Computed values

crystal  space group  system  method  remark  energy relative to the Cm ordering with 20% unlike pairs [meV per atom]
V2WO8  P1, #1  P1-ordered, unlike-pair fraction 30%  hybrid DFT (HSE06)  doubtful: it includes the strain energy of another functional's geometry  20.19